DFT (r2SCAN) run on CsNaLiYBi2 (Pbcm) finished: density = 4.96 g/cm³, cohesive energy Ec = 2.73 eV atom⁻¹
DFT (r2SCAN) run on YFeO3 (R3m) finished: bulk modulus = 170 GPa
DFT (r2SCAN) run on Tc3Rh (P63/mmc) finished: magnetization M = 0.0 μB/atom
r²SCAN+rVV10 run on Zn3SnO (Pm-3m) finished: calculated band gap Eg = 0.0 eV